Simulation summary

TlLuS2 (P63/mmc) by r2SCAN+rVV10 => volumetric mass density 7.50 g/cm^3, crystal binding energy relative to isolated atoms 4.96 eV per atom
Ba3Tm2S6 (Cmcm) by HSE06 hybrid DFT => volumetric mass density 5.11 g/cm^3, decomposition energy (negative if stable) 103 meV/atom
trigonal LiMnPO4·3H2O (P3, no. 143) by r2SCAN+U+rVV10 => volumetric mass density 2.75 g/cm^3, decomposition energy (negative if stable) 42 meV/atom
cubic perovskite BaO3Sn by r2SCAN meta-GGA => volumetric mass density 7.16 g/cm^3, decomposition energy (negative if stable) -36 meV/atom, crystal binding energy relative to isolated atoms 5.23 eV per atom; vs expt.: density 7.24 g/cm³ (cubic, 298 K)
LiSmSe2 (R-3m) by r2SCAN+rVV10 => volumetric mass density 5.48 g/cm^3, decomposition energy (negative if stable) -18 meV/atom
orthorhombic BiPb2Pd (Cmce, no. 64), without spin polarization by r2SCAN meta-GGA => volumetric mass density 11.36 g/cm^3, crystal binding energy relative to isolated atoms 3.14 eV per atom, DOS at the Fermi level 0.57 per eV per atom
orthorhombic CoF3Na (Cmcm, no. 63) by r2SCAN+U => volumetric mass density 4.05 g/cm^3, decomposition energy (negative if stable) 15 meV/atom
tetragonal CsMnO2 (I4_1/amd, no. 141) by r2SCAN+U => volumetric mass density 4.56 g/cm^3, DOS at the Fermi level 0.29 per eV per atom
RhBe4B (R3m) by DFT (PBE) => volumetric mass density 5.07 g/cm^3, decomposition energy (negative if stable) -38 meV/atom, crystal binding energy relative to isolated atoms 4.86 eV per atom, DOS at the Fermi level 0.02 per eV per atom
tetragonal BiNaZn (P4/nmm, no. 129) by r2SCAN+rVV10 => volumetric mass density 6.51 g/cm^3, decomposition energy (negative if stable) 12 meV/atom, crystal binding energy relative to isolated atoms 2.05 eV per atom, DOS at the Fermi level 0.11 per eV per atom
RbKS (Pnma) by r2SCAN+rVV10 => volumetric mass density 2.74 g/cm^3, decomposition energy (negative if stable) -22 meV/atom, crystal binding energy relative to isolated atoms 2.88 eV per atom
tetragonal Li2MoO4 (I-42d, no. 122) by r2SCAN meta-GGA => volumetric mass density 3.31 g/cm^3, decomposition energy (negative if stable) 16 meV/atom, crystal binding energy relative to isolated atoms 5.18 eV per atom; vs expt.: Li2MoO4 (R-3): density 3.03 g/cm³ (single crystal)